crystal & symmetry & system & method & electron effective mass m* along the axis of smallest mass (HSE06 hybrid functional, spin-orbit effects excluded) [m0] & HSE06 conduction-band effective mass in the heavy-mass direction neglecting spin–orbit interaction [m0] & assured electron density-of-states effective mass (HSE06, without SOC) [m0] & n-type Fermi surface complexity factor N$_{v}$*K* (HSE06 without SOC) & assured electron complexity factor (HSE06, no SOC) & minimum vertical separation between the two lowest conduction bands near the CBM (HSE06 without SOC) [eV] \\
\hline
chalcopyrite ZnSiAs$_{2}$ & I-42d & carriers: electrons & hybrid DFT (HSE06) & 0.30 & 0.55 & 0.43 & 2.0 & 1.3 & 0.19 \\